{"formula": "Na[B(OH)3][B3O3F2(OH)2]", "sg": "P-1, #2", "xc": "r²SCAN", "mn* at 2° to the bc-plane normal [m₀]": 0.51, "electron effective mass at 4° from the b axis [m₀]": 0.65, "electron effective mass along a direction 7° from the reciprocal axis c* [m₀]": 0.67}
{"formula": "CaZn2Ti2O7", "sg": "Imm2", "xc": "r²SCAN", "electron effective mass along a [m₀]": 1.6, "effective electron mass in the b direction [m₀]": 9.2, "conduction-band effective mass along c [m₀]": 35}
{"formula": "C12H12CdI2N6", "sg": "P-1", "xc": "r²SCAN+rVV10", "electron effective mass at 9° from the b axis [m₀]": 4.2, "mn* at 8° to the bc-plane normal [m₀]": 7.1, "electron effective mass along a direction 5° from [001] [m₀]": 44}
{"formula": "K2VS3", "sg": "P-1, #2", "xc": "r²SCAN+rVV10", "electron effective mass at 21° from [10−1] [m₀]": 1.8, "electron effective mass at 18° from the b axis [m₀]": 4.6, "electron effective mass at 27° from [1−11] [m₀]": 11}
{"formula": "Li2TcF6", "sg": "P-31m", "xc": "r²SCAN", "electron effective mass in the ab plane [m₀]": 42}
{"formula": "Li2AgNiCl6", "sg": "P1, #1", "xc": "r²SCAN+U", "electron effective mass along a direction 5° from [001] [m₀]": 1.1, "effective mass mn* for electrons 6° away from the a axis [m₀]": 2.9}
{"formula": "Na2P3", "sg": "Fmmm, #69", "xc": "r²SCAN", "conduction-band effective mass along c [m₀]": 0.36, "electron effective mass along a [m₀]": 0.62, "effective electron mass in the b direction [m₀]": 1.3}
{"formula": "FrBrF2", "sg": "R-3m, #166", "xc": "r²SCAN", "electron effective mass in the ab plane [m₀]": 1.4, "conduction-band effective mass along c [m₀]": 0.98}
{"formula": "ordered Mg0.5Hg0.5S", "sg": "P3m1, #156", "xc": "r²SCAN", "electron effective mass in the ab plane [m₀]": 0.15, "conduction-band effective mass along c [m₀]": 0.20}
{"formula": "Tl2AgBr3Cl", "sg": "Amm2, #38", "xc": "r²SCAN+rVV10", "conduction-band effective mass along c [m₀]": 0.89, "effective electron mass in the b direction [m₀]": 2.1}
{"formula": "NaErMgCl6", "sg": "P-31c", "xc": "r²SCAN+rVV10", "electron effective mass in the ab plane [m₀]": 1.8, "conduction-band effective mass along c [m₀]": 18}
{"formula": "RbZnInO3", "sg": "P21/m", "xc": "r²SCAN", "effective electron mass in the b direction [m₀]": 0.31, "electron effective mass along a direction 18° from the reciprocal axis c* [m₀]": 0.36, "effective mass mn* for electrons 18° away from the a axis [m₀]": 0.45}
{"formula": "InAlSnF6", "sg": "Cm, #8", "xc": "r²SCAN+rVV10", "electron effective mass along a direction 8° from the reciprocal axis c* [m₀]": 0.85, "effective mass mn* for electrons 8° away from the a axis [m₀]": 1.5, "effective electron mass in the b direction [m₀]": 1.6}
{"formula": "CsInGeCl6", "sg": "P312", "xc": "r²SCAN+rVV10", "electron effective mass in the ab plane [m₀]": 1.3, "conduction-band effective mass along c [m₀]": 1.1}
{"formula": "hexagonal cesium cadmium trichloride", "sg": "P6_3/mmc, #194", "xc": "r²SCAN+rVV10", "electron effective mass in the ab plane [m₀]": 0.32, "conduction-band effective mass along c [m₀]": 1.2}
{"formula": "Li5TaO5", "sg": "C2/c, #15", "xc": "r²SCAN", "effective electron mass in the b direction [m₀]": 0.63, "effective mass mn* for electrons 6° away from the a axis [m₀]": 0.86, "electron effective mass along a direction 6° from the reciprocal axis c* [m₀]": 0.92}